Calculated properties

Formula, Symmetry, Case, experiment, Theory, E_vac − EF [eV]
SnTe (tin telluride), P6_3/mmc, (10-10) facet, "SnTe (Fm-3m): work function 5.1 eV (8e+20 carriers per cm³, p-type, from Al-Al2O3-SnTe junction, tunnelling)", r²SCAN+rVV10, 4.12